Within transition-state theory on HSE06-D3(BJ)//r²SCAN+rVV10, the reaction MoCl5 → MoCl4* + Cl* at a full inhibitor layer of (dimethylamino)trimethylsilane (bound by SiMe3(NMe2) + H* → SiC3H9* + C2H7N; 3.9 per nm²) on a-Ta2O5 slab with 4.7 surface OH per nm² (cell footprint 1.27 nm², gas pressure set to 10 Pa) (remark: not checked against measurements; from a constrained structure, not a true saddle; includes a rearrangement of the surface; one patch of a glass that a learned potential made; the slab has a lower form; with estimated vibrations) is found to have a lg(k/s⁻¹) for the reaction starting from the adsorbed state, 400 °C of -13.0.
The reaction Mo(CO)6 → Mo(CO)5* + CO* at a full inhibitor layer of pyrrole (bound by pyrrole → C4H4N* + ½ H2; 4.7 per nm²) on bare tungsten(110) (cell footprint 1.48 nm², gas pressure set to 10 Pa) was studied in transition-state theory on optB88-vdW//r²SCAN+rVV10 (remark: not checked against measurements; an unconfirmed saddle; the inhibitors move aside, over an unknown barrier; with estimated vibrations), where its base-10 logarithm of the per-site net rate in s⁻¹ at 150 °C, assuming no competing reactions equals -13.6, its base-10 logarithm of the per-site net rate in s⁻¹ at 250 °C, assuming no competing reactions equals -11.5 and its base-10 logarithm of the per-site net rate in s⁻¹ at 350 °C, assuming no competing reactions equals -10.3.
Within HSE06 ΔSCF on r²SCAN+rVV10 geometries, a surface Si atom (bonded to 3 N, and to F of the adsorbate; 2.4 Å below the adsorbate-free surface's top heavy atom) beside reacted NF3 (split into N2 (with N from the slab, with no bond to the surface), 2 × F (on Si) and HF (with H from the slab, with no bond to the surface)) on amorphous Si3N4 bearing 4.3 NH2 groups and 4.3 NH groups per square nanometer (surface coverage 0.86 nm⁻²) (remark: its lab check passed, but had no case like this; one small patch, and a learned potential made the glass; the surface is metastable, as it has a lower form; other products may be lower) is found to have a Si 2p3/2 core ionization energy (relative to the vacuum level of the surface with no adsorbate, calibrated using one experimental peak) of 105.80 eV and a Si 2p3/2 core-level shift with respect to the substrate line of 0.53 eV.
An In atom (bonded to 5 O; 2.78 Å from the defect) at interstitial H (charge -1; as a hydroxyl; nearest metals Ga at 2.3 Å, In at 2.8 Å, In at 2.9 Å, In at 3.2 Å and In at 3.3 Å) in InGaZnO4 (amorphous) was studied in DFT (r2SCAN) (remark: such values missed their lab check, which had only other elements; a learned potential made the glass; it may ionize in a larger cell; metals trap two of the electrons, and in HSE06 such forms are almost never as stable as charge +1; the sign means little, as η is near 1), where its ¹¹⁵In NMR quadrupolar coupling parameter C_Q equals 279 MHz and its electric-field-gradient (EFG) asymmetry η equals 0.92.